First-principles data

Within RPBE//rev-vdW-DF2, cyclo[C(CHCH3)CHCHCHCH] adsorbed on Ni-terminated δ-Ni2Si(100) (axes b < a < c) (remark: the same calculation in rev-vdW-DF2 missed its lab check on binding energies) is found to have an adsorption Gibbs free energy ΔG_ads(T, p) at T = 200 °C and p = 10 Pa, harmonic approximation of 0.29 eV, an adsorption Gibbs free energy ΔG_ads(T, p) at T = 300 °C and p = 10 Pa, harmonic approximation of 0.58 eV and an adsorption Gibbs free energy ΔG_ads(T, p) at T = 400 °C and p = 10 Pa, harmonic approximation of 0.87 eV. Al(CH2CHCH2)(N(CH3)2)2 on the Al/Ir-terminated IrAl(110) surface was studied in rev-vdW-DF2 (remark: this method missed its lab check on binding energies), where its adsorption Gibbs free energy ΔG_ads(T, p) at T = 200 °C and p = 10 Pa, harmonic approximation equals -1.80 eV, its adsorption Gibbs free energy ΔG_ads(T, p) at T = 300 °C and p = 10 Pa, harmonic approximation equals -1.44 eV and its adsorption Gibbs free energy ΔG_ads(T, p) at T = 400 °C and p = 10 Pa, harmonic approximation equals -1.08 eV. Within rev-vdW-DF2, MoOBr2 adsorbed on Mo(111) (remark: this method missed its lab check on binding energies) is found to have an adsorption Gibbs free energy ΔG_ads(T, p) at T = 200 °C and p = 10 Pa, harmonic approximation of -5.14 eV, an adsorption Gibbs free energy ΔG_ads(T, p) at T = 300 °C and p = 10 Pa, harmonic approximation of -4.84 eV and an adsorption Gibbs free energy ΔG_ads(T, p) at T = 400 °C and p = 10 Pa, harmonic approximation of -4.54 eV. O3* on Rh(211) was studied in rev-vdW-DF2 (remark: this method missed its lab check on binding energies; some starts fell apart, so it may be short-lived), where its adsorption Gibbs free energy ΔG_ads(T, p) at T = 200 °C and p = 10 Pa, harmonic approximation equals -1.90 eV, its adsorption Gibbs free energy ΔG_ads(T, p) at T = 300 °C and p = 10 Pa, harmonic approximation equals -1.67 eV and its adsorption Gibbs free energy ΔG_ads(T, p) at T = 400 °C and p = 10 Pa, harmonic approximation equals -1.44 eV. Within r2SCAN+rVV10//rev-vdW-DF2, MoCl4 on Si-terminated tetragonal MoSi2(112) (remark: the same calculation in rev-vdW-DF2 missed its lab check on binding energies) is found to have an adsorption Gibbs free energy ΔG_ads(T, p) at T = 200 °C and p = 10 Pa, harmonic approximation of -1.32 eV, an adsorption Gibbs free energy ΔG_ads(T, p) at T = 300 °C and p = 10 Pa, harmonic approximation of -1.04 eV and an adsorption Gibbs free energy ΔG_ads(T, p) at T = 400 °C and p = 10 Pa, harmonic approximation of -0.77 eV. Within RPBE//rev-vdW-DF2, the Al(N(CH3)2)2Cl adsorbate on the (110) face of CoAl terminated by aluminum and cobalt (remark: the same calculation in rev-vdW-DF2 missed its lab check on binding energies) is found to have an adsorption Gibbs free energy ΔG_ads(T, p) at T = 200 °C and p = 10 Pa, harmonic approximation of 0.58 eV, an adsorption Gibbs free energy ΔG_ads(T, p) at T = 300 °C and p = 10 Pa, harmonic approximation of 0.89 eV and an adsorption Gibbs free energy ΔG_ads(T, p) at T = 400 °C and p = 10 Pa, harmonic approximation of 1.20 eV. Within rev-vdW-DF2, AlI3 on the Al/Rh-terminated (110) surface of RhAl (remark: this method missed its lab check on binding energies; some starts fell apart, so it may be short-lived) is found to have an adsorption Gibbs free energy ΔG_ads(T, p) at T = 200 °C and p = 10 Pa, harmonic approximation of -1.73 eV, an adsorption Gibbs free energy ΔG_ads(T, p) at T = 300 °C and p = 10 Pa, harmonic approximation of -1.47 eV and an adsorption Gibbs free energy ΔG_ads(T, p) at T = 400 °C and p = 10 Pa, harmonic approximation of -1.20 eV. Within optB88-vdW//rev-vdW-DF2, Al-terminated Al3Ta(110) slab carrying adsorbed Al(N(CH3)2)Br2 (remark: the same calculation in rev-vdW-DF2 missed its lab check on binding energies) is found to have an adsorption Gibbs free energy ΔG_ads(T, p) at T = 200 °C and p = 10 Pa, harmonic approximation of -1.36 eV, an adsorption Gibbs free energy ΔG_ads(T, p) at T = 300 °C and p = 10 Pa, harmonic approximation of -1.07 eV and an adsorption Gibbs free energy ΔG_ads(T, p) at T = 400 °C and p = 10 Pa, harmonic approximation of -0.78 eV.